DFT results

Formula  Space group  Case  Theory  Remark  Result
pristine Co(0001)  -  reaction Ru(C6H6)(chd) → Ru(chd)* + C6H6* (Ru(C6H6)(chd) = (benzene)(1,3-cyclohexadiene)ruthenium), 0.84 nm² supercell  RPBE//r²SCAN+rVV10  not checked against measurements  energy of the adsorbed products relative to the separated reactants, with surface annealing 0.22 eV
BCl3 on amorphous HfO2 with 6.7 OH/nm²  -  coverage 0.84 × 10¹⁴ cm⁻², molecular state  RPA+rSE@PBEsol//r²SCAN+rVV10  not checked against measurements; one small patch, and a learned potential made the glass; a bond of the surface opens  adsorption energy, defined as E(adsorbate/surface) − E(surface) − E(free adsorbate) -2.10 eV
AlN(10-10) fully covered by NH2 on the top Al sites and H on the top N sites, one per site  -  reaction N-AlEt2* + NH3 + NH3 → N-AlEt(NH2)* + C2H6 + NH3 (co-reactant's ligand exchange; following N-H* + AlEt3 → N-AlEt2* + C2H6; the grafted Al is bonded to one N and one NH2 of the surface), 0.93 nm² surface cell  transition-state theory on ωB97M-V//r²SCAN+rVV10  r2SCAN+rVV10 missed its lab check on barriers; a higher saddle may lie on the way; a lower path may exist  log10[k(100 °C)/s⁻¹], starting from the adsorbed state -15.0; log10[k(200 °C)/s⁻¹], starting from the adsorbed state -9.7; log10[k(300 °C)/s⁻¹], starting from the adsorbed state -6.2; log10[k(400 °C)/s⁻¹], starting from the adsorbed state -3.7
the reactant complex of the gas-phase ligand exchange WBr5 + BH3 → WHBr4 + BH2Br  -  doublet  ωB97X-D3(BJ)  -  scissile W–Br bond distance 2.49 angstrom; MBO of the W–Br bond that breaks in the reaction 0.88; scissile B–H bond distance 1.20 angstrom; MBO of the B–H bond that breaks in the reaction 0.95; separation of the tungsten and hydrogen atoms between which the reaction forms a bond 3.41 angstrom; Mayer bond order for the tungsten–hydrogen bond established in the course of the reaction 0.00
surface reaction CH3Br(a) → CH3(a) + Br(a) on the Si termination of TiSi(210) (unit cell axes b < c < a)  -  -  rev-vdW-DF2  not checked against measurements  reaction energy with each species adsorbed separately -1.12 eV
hydroxylated α-cristobalite SiO2(101) (single silanols, 4.9 OH/nm²)  -  O atom (in Cl3H2HfO3Zr; bonded to H, Hf and Zr) of the adsorbed product of the step Hf-O-H* + ZrCl4 → Hf-O-ZrCl3* + HCl (earlier: HfCl4 binds at O-H and loses Cl as HCl, then H2O replaces the grafted group's Cl with OH, releasing HCl (three times)), coverage 0.61 × 10¹⁴ cm⁻²  PBEsol ΔSCF on r²SCAN+rVV10 geometries  its lab check passed, but had no case like this; the product may have lower forms  O 1s core ionization energy (relative to the vacuum level of the surface with no adsorbate, calibrated using one experimental peak) 538.45 eV; O 1s relative binding energy (substrate line set to zero) 0.51 eV
phosphosilicate glass with one P to eight Si (modelled as Si32P4O74)  -  reaction Si-O + HF → Si-F + H-O of one molecule with one Si-O bond, at one 1.6 Å bond picked as typical, with the attacked Si bonded to 4 O, and the leaving O to 2 Si at an angle of 156° to the bond, in the product  r²SCAN+rVV10  the glass is a bond-switching model  net Bader charge of the silicon atom under attack 3.28 e; AIM charge on the departing oxygen atom -1.46 e; Bader charge on the F atom of the molecule -0.85 e; Bader charge of the transferred hydrogen 0.66 e
H2O on SH/H-terminated Ge(100)-(2×1), one of each per dimer, with the SH groups all on one side of the dimer row  -  coverage 0.78 × 10¹⁴ cm⁻², molecular state  rev-vdW-DF2//r²SCAN+rVV10  not checked against measurements  adsorption energy, defined as E(adsorbate/surface) − E(surface) − E(free adsorbate) -0.40 eV
CH/PtSi(011), Si-terminated, axes b < a < c  -  -  r²SCAN+rVV10//rev-vdW-DF2  the same calculation in rev-vdW-DF2 missed its lab check; the surface itself rearranges  ΔE_form (ref. CH4(g) and H2(g)) 2.08 eV
the gas-phase dissociative electron attachment e⁻ + NCl2 → NCl + Cl⁻  -  -  r²SCAN-D4//ωB97X-D3(BJ)  not checked against measurements  0 K thermochemical threshold energy -1.58 eV
single Ca atom on freestanding pristine monolayer 1H-WSe2  -  at the relaxed adatom position  r²SCAN+rVV10  this method missed its lab check  distance from the sheet's mid-plane 3.78 angstrom
P21/c monoclinic phase of ZrO2 with Al dopants on 6.25% of cation sites and Ta co-dopants on 6.25%  -  +2% biaxial strain relative to the polar phase's (001) plane, lowest-energy orientation for this phase, one Zr28Al2Ta2O64 SQS cell  r²SCAN+rVV10  not checked against measurements  direction-averaged clamped-strain static permittivity 19.9; εr,⊥ (static, clamped), long axis and twofold axis in the film's plane 22.5; mean optical dielectric constant 4.82; ε_min^S (static, smallest principal value) 16.7; intermediate principal low-frequency dielectric constant at constant strain, ionic plus electronic 20.6; ε_max^S (static, largest principal value) 22.5
gallium(III) arsenide  F-43m  iron on a gallium site at a coherent twin boundary (CTB) on (111), rotational twin, charge state 0  HSE06 on r²SCAN geometries (VASP)  not checked against measurements  segregation energy at the site closest to the fault plane (negative = bound) -0.023 eV
amorphous InGaZnO4  -  O atom (bonded to 1 In, 1 Ga and 1 Zn; 2.80 Å from the defect) at an O vacancy holding one H (charge -1; as H on metal; the missing O was bonded to 1 In, 1 Ga and 1 Zn; nearest metals In at 1.5 Å, Ga at 1.6 Å, Ga at 2.6 Å, Ga at 3.5 Å and Ga at 3.6 Å)  DFT-r2SCAN  such values missed their lab check; a learned potential made the glass; the structure isn't a minimum in HSE06; metals trap two of the electrons, and in HSE06 such forms are almost never as stable as charge +1; the sign means little, as η is near 1  ¹⁷O C_Q 4.11 MHz; electric-field-gradient (EFG) asymmetry η 0.98
reaction Rh(CH2CCH2)(CO)2* → Rh(CO)2* + CH2CCH2* on Si-terminated MnP-type RhSi(011) (axes b < a < c)  -  -  r²SCAN+rVV10//rev-vdW-DF2  this method puts whole depositions too far uphill  reaction energy with each species adsorbed separately 0.12 eV
Si (Fd-3m) with B on 1.85% of the Si sites (9.2×10²⁰ cm⁻³)  -  periodic array of neutral dopants, at the undoped r2SCAN lattice, no spin-orbit coupling  TASK on r²SCAN geometries  not checked against measurements  shift of the valence band maximum on doping, referenced to the host atomic cores 0.104 eV; unfolded weight at the valence band edge Ev 99 %; fraction of the valence band edge state on boron 2.6 %; shift of the conduction band minimum on doping, referenced to the host atomic cores 0.084 eV; conduction-band-edge spectral weight after doping 99 %; percentage contribution of boron to the conduction band minimum (CBM) 0.7 %